{"compound": "Fe₇HRh", "space_group": "No. 8", "method": "r2SCAN meta-GGA", "average volume per atom [Å^3/atom]": 11.1}
{"compound": "Cu3O4", "space_group": "Fm-3m", "method": "r2SCAN meta-GGA", "mass density [g/cm^3]": 4.83, "atomisation energy per atom [eV/atom]": 3.78, "DOS at EF [per eV per atom]": 0.304}
{"compound": "O₇S₂Sn", "space_group": "No. 4", "method": "DFT (PBE)", "net magnetic moment μ [μ_B/atom]": 0.00}
{"compound": "KNa₅O₃", "space_group": "No. 11", "method": "DFT (PBE)", "mass density [g/cm^3]": 2.26, "atomisation energy per atom [eV/atom]": 2.88}
{"compound": "AlBaF₆Rb", "space_group": "No. 156", "method": "r2SCAN+rVV10", "mass density [g/cm^3]": 4.85, "energy above the lowest-energy combination of other phases [meV atom⁻¹]": -11, "atomisation energy per atom [eV/atom]": 5.26}
{"compound": "CaSiF6", "space_group": "P312", "method": "r2SCAN meta-GGA", "average volume per atom [Å^3/atom]": 12.6}
{"compound": "S₂Sb₂Se", "space_group": "No. 62", "method": "r2SCAN+rVV10", "average volume per atom [Å^3/atom]": 26.3}
{"compound": "O₄UW", "space_group": "No. 13", "method": "r2SCAN meta-GGA", "E_f [eV/atom]": -2.69}
{"compound": "CuN₃Si₂", "space_group": "No. 36", "method": "a learned potential, on a structure that the potential relaxed and DFT didn't", "V_MLIP (MLIP-relaxed geometry, not DFT-relaxed) [Å^3/atom]": 9.82, "ΔEf with both energy and relaxation from an ML potential instead of DFT [eV/atom]": -0.869, "energy relative to competing phases from a machine-learning potential, on a geometry optimized with the potential but not with DFT [meV atom⁻¹]": 106}
{"compound": "Pb(BF4)2", "space_group": "C2/m", "method": "HSE06 hybrid DFT", "average volume per atom [Å^3/atom]": 12.3}
{"compound": "rubidium germanium iodide", "space_group": "No. 62", "method": "r2SCAN+rVV10", "mass density [g/cm^3]": 4.71, "energy above the lowest-energy combination of other phases [meV atom⁻¹]": -16, "atomisation energy per atom [eV/atom]": 2.74}
{"compound": "BO₄V", "space_group": "No. 82", "method": "HSE06 hybrid DFT", "calculated smallest direct gap [eV]": 4.50}